Computed values

Formula, Symmetry, lab value, Theory, Remark, Result
ordered Cs0.5Rb0.5PbI3, "P4/mmm, tetragonal", -, GGA-PBE, -, hole mass (harmonic mean over directions) 0.119 m_e
Al-Cu compound AlCu, "Pm-3m, cubic", "AlCu (η, C2/m): density = 5.31 g/cm³", GGA-PBEsol, -, density 5.808 g/cm³; mean distance to the nearest neighbour 2.562 Å; lattice constant a 2.958 Å; shortest distance from Cu to another atom 2.562 Å
Nb4CN3, "P-3m1, trigonal", -, LDA, doubtful: it includes the strain energy of another functional's geometry, formation energy -1.34 eV/atom
double perovskite Sr2AlSbO6, -, -, GGA-PBE, without LO-TO splitting, highest zone-center phonon 780 cm-1